LaAl3S6 (space group R3) was studied in DFT-r2SCAN, where its average volume per atom equals 19.4 A^3/atom.
Cs2Rb2RhO4 (space group Cm) was studied in MACE-MPA-0 (machine-learned potential), where its average volume per atom equals 24.1 A^3/atom.
SnPo (space group F-43m, cubic) was studied in PET-MAD-S 1.6 (machine-learned potential), where its average volume per atom equals 47.7 A^3/atom.
Within DFT-r2SCAN, Cu4MnSe4 (copper manganese selenide) (space group I-42m, tetragonal) is found to have an average volume per atom of 19.4 A^3/atom.